Computed values

Task: estimate the r²SCAN result for Fe$_{3}$Ni(11$\bar{2}$0) surface [P6$_{3}$/mmc].
Answer: surface energy per unit area 2.22 J m-2